phonons alone in r2SCAN, at 300 K run on Nd2NCl [P63/mmc] finished: 300 K mean free path of conduction electrons = 12.6 nm